amorphous InGaZnO4 of low density (5.24 g/cm³), Ga atom (bonded to 4 O; 3.56 Å from the defect) at interstitial H (charge -1; as H on metal; nearest metals Zn at 1.6 Å, Zn at 1.7 Å, Ga at 2.7 Å, Zn at 3.1 Å and In at 3.1 Å) by LAK on r2SCAN geometries (remark: such values missed their lab check; a learned potential made the glass; usually not the lowest form at this charge) -> ⁷¹Ga QCC (C_Q) 11.2 MHz